DD-PBE0 on HSE06 geometries predicts that F replacing O paired with Al replacing Hf in ordered Hf0.5Zr0.5O2 (space group Pc) (polar orthorhombic phase, Hf and Zr in alternate (001) planes, charge -1, spin 1/2, on the O site with 2 Hf and 1 Zr at a mean 2.11 Å, about C1 symmetry, nucleus: Zr with 6 O at 2.05 to 2.25 Å and 1 F at 2.56 Å, with the most spin) (remark: not checked against measurements) has an e²qQ/h (⁹¹Zr) of -55.8 MHz.

r²SCAN on HSE06 geometries predicts that C on O's site next to Sc on Zr's site in monoclinic ZrO2 (space group P21/c) (charge 0, spin 1/2, on the O site with 3 Zr at a mean 2.09 Å, about C1 symmetry, nucleus: Zr with 6 O at 2.11 to 2.29 Å and 1 C at 2.22 Å, 2.22 Å from the atom with the most spin) (remark: this charge is never the stable one) has an e²qQ/h (⁹¹Zr) of -34.2 MHz and a Voronoi spin population of the atom of 0.016 electrons.